crystal	symmetry	theory	result
KNa2Ag2Cl5	I4/mmm	PBEsol	static dielectric constant κ 18.5
Y$_2$PtCu	Fm-3m	r2SCAN, from the optical spectrum	conduction-electron plasma energy 5.28 eV